DFT results

r2SCAN predicts that the 99Ru Mössbauer spectrum of Nb2RuPtSn2 (I-42d) has a Ru isomer shift δ (vs. Ru metal) of -0.07 mm/s, a quadrupole coupling eQV_zz at the Ru site of 0.09 mm/s, an electric field gradient (EFG) V_zz at ruthenium nuclei of 1.10 ×10²¹ V/m² and an asymmetry parameter of the electric field gradient at Ru of 0.00.
r²SCAN+rVV10 predicts that the sodium thallium chloride Na₂TlCl₅ (#63) has a V/N of 28.7 Å3/atom.
r²SCAN+rVV10 shifted to the HSE06 gap predicts that Na₃Sm₂SbTe₆ (#12) has a refractive index n (λ → ∞) of 2.97, an electronic dielectric constant of 8.85, a refractive index at 589 nm of 3.65, an optical anisotropy Δn in the long-wavelength limit of 0.264, a birefringence Δn at 589 nm of 0.633 and a threshold energy for direct absorption of 1 per micrometer of 2.35 eV.
r2SCAN gives fersmite (calcium metaniobate) an effective hole mass along the crystallographic c axis of 2.1 m₀, a m_h* (∥ b) of 5.3 m₀ and an a-axis hole effective mass of 6.2 m₀.
r²SCAN+U+rVV10 predicts that the thallium copper manganese chloride TlCuMnCl₅ (#15) has a 6s orbital population per Tl atom (occupied states) of 2.0, a thallium 6s band centre (filled states only, valence band top at zero) of -3.17 eV, a 6p orbital population per Tl atom (occupied states) of 0.8, a 3d orbital population per Cu atom (occupied states) of 9.4, a copper 3d band centre (filled states only, valence band top at zero) of -2.29 eV and a 3d orbital population per Mn atom (occupied states) of 5.2.
r²SCAN+U gives the plutonium fluoride Pu₂F₅ (#72) a 6d orbital population per Pu atom (occupied states) of 0.8, an E_F-referenced center of mass of the occupied Pu 6d partial DOS of -8.51 eV, a 5f orbital population per Pu atom (occupied states) of 5.6, an E_F-referenced center of mass of the occupied Pu 5f partial DOS of -1.52 eV, a 2p orbital population per F atom (occupied states) of 5.5 and an E_F-referenced center of mass of the occupied F 2p partial DOS of -7.89 eV.
r²SCAN+rVV10 gives C6H12N2O4 (P21) a density of states effective mass for electrons of 3.8 m₀, an effective density of states in the conduction band at 300 K of 1.8e+20 cm^-3, an energy separation to the next conduction band of 0.00 eV, a hole effective mass of 12 m₀, a density-of-states mass m_d* for holes of 13 m₀ and a valence-band effective DOS at 300 K of 1.2e+21 cm^-3.
r²SCAN+rVV10 predicts that Cs₂TaI₄Cl₂ (#12) has an electron effective mass at 13° from the a axis of 3.1 m₀, a m_e* (13° from c*) of 4.8 m₀ and an electron effective mass along the b axis of 8.2 m₀.
r2SCAN gives MgPd₁₂Pt₃ intermetallic (#123) a 4d orbital population per Pd atom (occupied states) of 9.3, an E_F-referenced center of mass of the occupied Pd 4d partial DOS of -2.63 eV, a 5d orbital population per Pt atom (occupied states) of 9.0 and an E_F-referenced center of mass of the occupied Pt 5d partial DOS of -2.94 eV.
r2SCAN predicts that the lanthanum scandium rhodium arsenide La₂ScRh₄As₃ (#115) has an imaginary part of the interband dielectric function at 0.5 eV of 35, an imaginary part of the interband dielectric function at 0.75 eV of 28, an imaginary part of the interband dielectric function at 1 eV of 29, an imaginary part of the interband dielectric function at 1.25 eV of 20, an imaginary part of the interband dielectric function at 1.5 eV of 16 and an imaginary part of the interband dielectric function at 2 eV of 15.
r2SCAN predicts that TiTa₄Nb₅ intermetallic (#123) has a closest Ta–Nb contact distance of 2.84 Å and a closest Ti–Nb contact distance of 2.86 Å.
r²SCAN+U predicts that the rubidium magnesium uranium chloride RbMgUCl₆ (#163) has a closest Mg–Cl contact distance of 2.53 Å, a closest U–Cl contact distance of 2.78 Å and a closest Rb–Cl contact distance of 3.31 Å.